We ran ωB97M-V//r²SCAN+rVV10 on the reaction O-H* + Hf(NMe2)4 → O-Hf(NMe2)3* + HNMe2 (Hf(NMe2)4 = tetrakis(dimethylamido)hafnium) at a full inhibitor layer of hexanethiol (bound by HexSH + OH* → C6H13S* + H2O; 4.2 per nm²), less one molecule per cell, on amorphous HfO2 with 6.7 OH per nm² (1.19 nm² cell) (remark: not checked against measurements; one patch of a glass that a learned potential made) and found that its final-state energy with products adsorbed, relative to reactants at infinite separation is 0.00 eV. We ran rev-vdW-DF2 on the reaction ZrCl4* + Si* → ZrCl3* + SiCl* on Si-terminated ZrSi2(021) (axes c < a < b) (remark: this method puts whole depositions too far uphill) and found that its ΔrE for separately adsorbed species is -0.28 eV. When CH2C(O)CHC(CH)O(ads) → CH2C(O)CHC(C)O(ads) + H(ads) on the Ru(0001) surface is calculated with r²SCAN+rVV10//rev-vdW-DF2 (remark: not checked against measurements), the ΔrE for separately adsorbed species is -0.29 eV. We ran rev-vdW-DF2 on CH3O(ads) → HCHO(ads) + H(ads) on Ni-terminated δ-Ni2Si(100) (axes b < a < c) (remark: not checked against measurements) and found that its ΔrE for separately adsorbed species is 0.66 eV. We ran r²SCAN+rVV10 on the etch step HBr(g) → Br (on 1 Mg) + H (on 1 O) (HBr splitting its H-Br bond, starting over Mg and O) on bare (100) facet of MgO (1.41 nm² cell) (remark: not checked against measurements) and found that its ΔE_rxn (separated reactants → product) is -1.51 eV. We ran RPBE//rev-vdW-DF2 on CH3CH(CH2)CH3 ligand loss from Al(CH3CH(CH2)CH3)Br* to give AlBr* and CH3CH(CH2)CH3* on the Al-terminated γ-TiAl(110) surface (remark: this method puts whole depositions too far uphill) and found that its ΔrE for separately adsorbed species is 0.24 eV. We ran rev-vdW-DF2 on ring opening of adsorbed cyclo[C(CCH)CCCHCH] to CHCC(C)CHCHC* on Ir(211) (remark: not checked against measurements) and found that its ΔrE for separately adsorbed species is -0.39 eV. When the reaction BuSH → SH* + C4H9* (BuSH = butanethiol) on clean copper (100) surface (1.01 nm² cell) is calculated with rev-vdW-DF2//r²SCAN+rVV10 (remark: not checked against measurements), the reaction energy to the adsorbed products relative to the separated reactants (annealed surface) is -1.22 eV. We ran HSE06-D3(BJ)//r²SCAN+rVV10 on the etch step (*N)3Si(NH2) + H2O(g) → (*N)3Si(OH) + NH3(g) (H2O replacing NH2) on a-Si3N4 with 4.3 NH2/nm² and 4.3 NH/nm² (at the Si that starts bonded to N at 1.73, N at 1.73, N at 1.79 and N at 1.79 Å, whose 1.73 Å bond breaks, 1.16 nm² cell) (remark: not checked against measurements; its edge-sharing tetrahedra may be unusually reactive; one patch of a glass that a learned potential made; one site of one small amorphous model; the surface is metastable, as it has a lower form) and found that its E(separated products) − E(separated reactants) is -0.50 eV, its energy of the adsorbed products relative to the separated reactants is -0.84 eV and its E_des of the gaseous product is 0.34 eV. When the reaction star-C4* → CCC* + C* on Si-terminated MnP-type RhSi(011) (axes b < a < c) (star-C4: three bare carbon atoms around a fourth) is calculated with rev-vdW-DF2 (remark: not checked against measurements), the ΔrE for separately adsorbed species is -0.29 eV. We ran r²SCAN+rVV10 on the reaction HfCl4 → HfCl4* (between the inhibitors) at a full inhibitor layer of acetylacetone (enol) (bound by Hacac → C5H7O2* + ½ H2; 3.4 per nm²), less one molecule per cell, on TiN (100), bare (1.78 nm² cell) (remark: not checked against measurements) and found that its final-state energy with products adsorbed, relative to reactants at infinite separation is -2.33 eV. We ran r²SCAN+rVV10 on the reaction BH3(g) → BH2* + H* (dissociative adsorption) at two top atoms that surface each other across a trough (bare Si and bare Si) on otherwise H-terminated Si(110) (1.25 nm² cell) (remark: not checked against measurements) and found that its reaction energy ΔE, separated reactants → product is -2.18 eV. When CHCO(ads) → CHC(ads) + O(ads) on the Mo(110) surface is calculated with r²SCAN+rVV10//rev-vdW-DF2 (remark: not checked against measurements), the ΔrE for separately adsorbed species is -2.12 eV. When the reaction Mo((CH3)3CN)(NH2)* → Mo((CH3)3CNH)(NH)* on Mo/N-terminated β-Mo2N(001) is calculated with optB88-vdW//rev-vdW-DF2 (remark: this method puts whole depositions too far uphill; the program warned about an electronic state), the ΔrE for separately adsorbed species is 0.44 eV. We ran optB88-vdW//rev-vdW-DF2 on the reaction cyclo[CH(SiI3)CHCHCHCH]* → (Cp)* + SiI3* on Si-terminated tetragonal MoSi2(112) (remark: not checked against measurements; the surface itself rearranges) and found that its ΔrE for separately adsorbed species is -0.32 eV. We ran r²SCAN+rVV10 on the reaction O-H* + O-Mg(C5H5)* → (O)2Mg* + CpH (later ligand exchange; following O-H* + MgCp2 → O-Mg(C5H5)* + CpH; the grafted Mg is bonded to one O and one OH of the surface) on amorphous SiO2 surface with an OH density of 4.1 nm⁻² (1.45 nm² cell) (remark: not checked against measurements; one patch of a glass that a learned potential made) and found that its ΔE to the non-interacting products (reaction energy) is 1.54 eV, its best-site reaction energy, products separated is 1.45 eV, its pre-desorption reaction energy (to adsorbed products) is 0.19 eV and its energy required to desorb the gaseous product is 1.35 eV.